Computed values

When HfI₄(ads) on bare α-phase Al₂O₃(0001) (coverage 0.73 per nm², intact) is calculated with ωB97M-V//r2SCAN+rVV10 (remark: not checked against measurements; at best metastable, as a reacted form is lower in r2SCAN+rVV10), the electronic adsorption energy ΔE_ads, exothermic negative is -4.36 eV.
We ran ωB97M-V//r2SCAN+rVV10 on MeOH adsorbed on Si(100)-(2×1), with one OH and one H on each dimer, and every OH on the same side of the row (coverage 0.85 per nm², intact) (remark: not checked against measurements) and found that its electronic adsorption energy ΔE_ads, exothermic negative is -0.72 eV.
We ran RPBE-D3//r2SCAN+rVV10 on SiCl2 adsorbed on α-cristobalite SiO2(101) with 4.9 single silanols per nm² (coverage 0.61 per nm², intact) (remark: the same calculation in r2SCAN+rVV10 missed its lab check; at best metastable, as a reacted form is lower in r2SCAN+rVV10) and found that its electronic adsorption energy ΔE_ads, exothermic negative is -0.63 eV.
When BH2F adsorbed on Mo(110) precovered with 23.2 B per nm² (1.12 nm² cell) is calculated with RPBE//rev-vdW-DF2 (remark: the same calculation in rev-vdW-DF2 missed its lab check on clean surfaces; a bond is so stretched that an adsorbate may be little more than its pieces), the adsorbate binding energy (negative = attractive) is -0.83 eV and the adsorption energy difference from the bare surface (positive if weaker) is 0.65 eV.
We ran HSE06-D3//r2SCAN+rVV10 on SiMe3(NMe2) adsorbed on hydroxylated monoclinic HfO2(001), with 7.6 bridging OH per nm² (coverage 0.95 per nm², intact) (remark: not checked against measurements) and found that its electronic adsorption energy ΔE_ads, exothermic negative is -1.08 eV.
We ran r2SCAN+rVV10 on Zr(NEtMe)4 adsorbed on Ru(0001), with a quarter layer of O in hcp hollows (2×2) (coverage 0.57 per nm², intact) (remark: not checked against measurements) and found that its electronic adsorption energy ΔE_ads, exothermic negative is -3.01 eV.